Simulation summary

| formula | case | method | remark | result |
|---|---|---|---|---|
| gas-phase reaction Pd(allyl)(hfac) → Pd(allyl) + hfac | hfac: hexafluoroacetylacetonato | a collision-limit estimate on ωB97M(2)//PBE0-D3(BJ) | not checked against measurements | log10 of the upper limit to the high-pressure-limit rate constant (s⁻¹) at 200 °C -26.7; log10 of the upper limit to the high-pressure-limit rate constant (s⁻¹) at 300 °C -18.3; log10 of the upper limit to the high-pressure-limit rate constant (s⁻¹) at 400 °C -12.3 |
| gas-phase dissociation SeCl(SMe) → Se(SMe) + Cl | - | PBE0-D3(BJ)//ωB97X-D3(BJ) | not checked against measurements | BDE(0 K) 2.39 eV |